DFT results

optB88-vdW//PBE0-D3(BJ) run on gas-phase reaction SiH2(CH3)2 → SiHCH3 + CH4 (remark: the same calculation in ωB97M-V missed its lab check on main-group barriers) finished: ΔH‡_298 (single step) = 279.5 kJ mol⁻¹
DFT (LDA) run on perovskite KTaO3, (001) film at 0% biaxial strain, space group Pm-3m (remark: not checked against measurements) finished: strain energy with respect to the stress-free structure = 0.0 meV per formula unit, ⟨σ_∥⟩ (tension positive) = 0.0 GPa
r2SCAN+rVV10 run on cubic (zinc blende) Al0.67Sc0.33N with 12.5 cation% substitutional Zn and compensating N vacancies (4.17% of N sites), fully relaxed, single Al26Sc16Zn6N46 SQS (remark: the same calculation in HSE06 missed its lab check) finished: calculated band gap (counting any defect levels) = 0.79 eV
B2GP-PLYP-D3(BJ)//ωB97X-D3(BJ) run on the gas-phase dissociative electron attachment e⁻ + Ni(OH)(Me-amd) → Ni(OH)⁻ + Me-amd, Me-amd: N,N'-dimethylacetamidinato (remark: not checked against measurements; a ground state's spin is unsure) finished: thermochemical reaction threshold ΔE(0 K) = 3.03 eV
RPBE on rescaled rev-vdW-DF2 geometries run on surface-bound atomic chlorine on palladium (100), 1.6 Cl/nm², most stable site (remark: the same calculation in rev-vdW-DF2 missed its lab check on pure metals) finished: adsorption energy (Cl taken from gaseous HCl minus ½ H2, negative if exothermic) = -0.68 eV
a mean-field microkinetic model on rev-vdW-DF2 (worse than guessing on published processes) run on thermal ALD of CoAl on Al/Co-terminated CoAl(110) from Co(EtCp)2, then Al(CH3)3, doses: 10 Pa for 2 s then 100 Pa for 10 s, with 5 s purges (remark: this model missed its lab check; the model has no sink for the precursor's carbon, so any that stays limits growth; no growth of CoAl, with solid C favoured; that may be false, as this functional puts deposition too far uphill) finished: net Al loading per cycle at T = 400 °C = 0.00 atoms/nm², net Co loading per cycle at T = 400 °C = 0.00 atoms/nm²
hybrid DFT (HSE06) run on lanthanum and tungsten co-doped tetragonal-phase HfO2 (P42/nmc), at 12.5% and 6.25% of cation sites, respectively, fully relaxed, single Hf26La4W2O64 SQS (remark: not checked against measurements; the tetragonal cell is distorted, and is tetragonal only on average) finished: calculated band gap (counting any defect levels) = 4.62 eV
r2SCAN with HSE06 band edges run on rutile GeO2 in P42/mnm, Si-for-Ge substitution finished: highest stable defect charge state = 1 e, minimum stable charge q_min = 0.00 e
RPBE//r2SCAN+rVV10 run on AlN(10-10) (initially clean) + 6.5 HF(ads) per nm², reaction HF(g) → HF(surface, split or whole), 0.93 nm² slab cell (remark: not checked against measurements) finished: mean energy of reaction for building up this coverage from zero = -3.09 eV, average ΔE of reaction over the coverage range from 4.3 per nm² to the present coverage = -2.81 eV
DFT (LDA) run on Ca/W co-substituted Pca2₁ ZrO2 (Ca on 6.25% of cation sites, W on 6.25% of cation sites), fully relaxed, single Zr28Ca2W2O64 SQS finished: mean static dielectric constant at fixed strain = 25.7, clamped static relative permittivity along a (long axis) = 22.1, clamped static relative permittivity along b = 28.0, clamped static relative permittivity along the polar axis c = 27.1
hybrid DFT (HSE06) run on rutile SnO2 in P42/mnm, N on O's site, charge +1, spin 1, about Cs symmetry, nucleus: Sn with 6 O at 2.05 to 2.10 Å, 4.83 Å from the atom with the most spin (remark: this charge is never the stable one; the isotropic part lacks core polarization) finished: isotropic ¹¹⁹Sn hyperfine coupling constant A_iso = 19.6 MHz, A_dip(¹¹⁹Sn) (A∥ = A_iso + 2A_dip) = -0.49 MHz
HSE06-D3//r2SCAN+rVV10 run on HfCl4 adsorbed on GaN(10-10), with one F on each top Ga and one H on each top N, coverage 1.01 per nm², reacted: HfFCl4 (with F from the surface, on F and Ga) (remark: not checked against measurements; other products may be lower) finished: E_ads for reactive adsorption from the gas phase (negative if exothermic) = -1.83 eV
rev-vdW-DF2 run on reaction cyclo[C(CH2CH3)CH2CH2CHCH]* → EtCpH* + H* on Ru/Si-terminated CsCl-type RuSi(110), EtCpH: 1-ethylcyclopentadiene (remark: not checked against measurements) finished: ΔE_r (each adsorbed species calculated separately) = -0.02 eV
PBEsol (partly with r2SCAN force constants) + T-matrix and Boltzmann transport run on α-Ge, interstitial Au atom, defect charge +1, carrier-phonon scattering not included (remark: the same calculation in r2SCAN missed its lab check on dopants that give free carriers; rough, as it's largely extrapolated to long waves; the host's gap nearly or wholly closes in this functional; rough, as an atom is too loosely held to be harmonic; sensitive to a small gap between the defect's levels) finished: lattice part of the thermal conductivity at 300 K with 1 × 10²¹ defects per cm³ = 7.57 W/m·K
RPBE//r2SCAN+rVV10 run on hydroxylated monoclinic ZrO2(-111), with 4.5 bridging OH per nm², reaction O-H* + ZrCp(NMe2)3 → O-Zr(NMe2)3* + CpH (first ligand exchange), 1.33 nm² cell (remark: not checked against measurements) finished: energy change on going from the separated reactants to the separated products = -0.39 eV, product-complex energy relative to the separated reactants (products adsorbed, not yet desorbed) = 0.09 eV, ΔE_des of the gaseous product = -0.48 eV
RPBE//r2SCAN+rVV10 run on clean (100) surface of MgO, reaction Mg* + 2 HCl(g) + NH3(g) → Mg vacancy holding 2 H + MgCl2(NH3)(g) at a top Mg atom (originally bonded to 5 O), 1.41 nm² slab cell (remark: not checked against measurements) finished: overall reaction energy per atom removed = -0.24 eV
PBEsol on r2SCAN geometries run on WSi2 in I4/mmm, shear displacement of 1/2[1-11] across the (110) slip plane, cut at d = 2.29 Å, in-plane biaxial strain ε_∥ = −2% (tension positive) (remark: not checked against measurements) finished: unstable stacking-fault energy, also relaxed sideways = 2128 mJ/m²
DFT (r2SCAN) run on MoN in Pnma, Ru in solid solution, Δμ_i ≤ 0 and vacancy E_f ≥ 0 as the only bounds on the rich limits, no limits from other compounds (remark: this method missed its lab check; the perfect host can distort, which makes this less sure; this route is in doubt) finished: Q (V_Mo mechanism, equilibrium, Mo-rich, from the most stable site) = 3.43 eV, N-rich equilibrium activation enthalpy of diffusion via V_Mo, with its most stable site as the zero of energy = 2.40 eV
LAK + Boltzmann transport with a constant mean free path run on δ-Ni2Si, r2SCAN-relaxed structure, b < a < c (remark: the same calculation in r2SCAN missed its lab check; the mean Hall coefficient's sign depends on the scattering that is assumed) finished: initial slope dρ_H/dB of the ordinary Hall resistivity for B ∥ a at 295 K (negative if electron-like) = -0.252 ×10⁻¹⁰ m³/C, ordinary Hall coefficient R_0 at 295 K in a weak field parallel to b (negative for electron-like carriers) = -2.01 ×10⁻¹⁰ m³/C, low-field ordinary Hall coefficient R_H at 295 K for B ∥ c = 0.190 ×10⁻¹⁰ m³/C, orientationally averaged weak-field ordinary Hall coefficient at 295 K = -0.691 ×10⁻¹⁰ m³/C
r2SCAN-D4/SMD//B3LYP-D4 run on the aqueous cleavage of the Si-N bond of Si(OH)3-NHSiH3 (a cluster model of silicon nitride) by acid hydrolysis with H3O⁺, 3 further explicit waters, etchant at 1 mol/L, associative path (remark: this method missed its lab check) finished: Gibbs energy change ΔG for forming the prereaction complex from the separated reactants at 25 °C = 21.3 kJ mol⁻¹, G(TS1) − G(separated reactants) for Si–O formation at 25 °C = 37.5 kJ mol⁻¹, G(first intermediate, adduct) − G(separated reactants) at 25 °C = 21.2 kJ mol⁻¹, free energy of intermediate 2 (an adduct) with respect to the isolated reactants at 25 °C = 30.2 kJ mol⁻¹, free energy of the third transition state (Si-N bond breaking) with respect to the isolated reactants at 25 °C = 36.9 kJ mol⁻¹, relative Gibbs energy of the post-reaction complex (25 °C, separated reactants as zero) = -31.4 kJ mol⁻¹
r2SCAN ΔSCF run on zircon-type HfSiO4, F-for-O substitution adjacent to an O vacancy, charge +1, atom: F with 1 Si at 1.79 Å and 2 Hf at 2.25 to 2.46 Å, part of the defect (remark: such values missed their lab check, which had only other elements) finished: F 1s core-level shift with respect to F_O in the +1 charge state = -1.16 eV, initial-state component of the F 1s XPS chemical shift, referenced to fluorine substituting for oxygen in the +1 charge state = -0.74 eV, final-state contribution to the F 1s core-level shift relative to F on the O site in charge state +1 = -0.42 eV
HISS run on H interstitial in an amorphous In-Ga mixed oxide (In:Ga = 1:2 by moles of metal) (remark: a learned potential made the glass; the activation energy is too high, to judge by measurements) finished: σ(E_m) for long-range migration from the deepest site, over samples, q = +1 = 0.26 eV
scalar-relativistic ωB97M-V run on an isolated pair of neutral V and Ir atoms, lowest electronic state found, head-on collision, by centre-of-mass energy (remark: not checked against measurements; lacks spin-orbit coupling, which matters here) finished: minimum interatomic separation R_min in a collision at 1 eV = 1.611 angstrom, minimum interatomic separation R_min in a collision at 3 eV = 1.552 angstrom, minimum interatomic separation R_min in a collision at 10 eV = 1.430 angstrom, minimum interatomic separation R_min in a collision at 30 eV = 1.270 angstrom, minimum interatomic separation R_min in a collision at 100 eV = 1.055 angstrom
HSE06 on r2SCAN geometries run on amorphous In-Ga-Zn-O (In:Ga:Zn = 3:1:2), Zn atom (neighbours O at 1.83, 1.89 and 2.00 Å; H at 1.69 Å; nearest metal Zn at 2.65 Å; 1.69 Å from the defect) at an O vacancy holding two H (charge +1; as two H on metals; the missing O was bonded to 2 In, 1 Ga and 1 Zn; nearest metals In at 2.1 Å, In at 2.1 Å, Ga at 2.3 Å, Zn at 2.8 Å and Ga at 3.3 Å) (remark: a learned potential made the glass; this form is never the stable one in HSE06) finished: atomic s spin population ρ_s in the PAW sphere = -0.014 electrons, spin-up minus spin-down p occupancy of the atom's PAW sphere = 0.021 electrons, local d spin magnetization in the PAW sphere = 0.080 electrons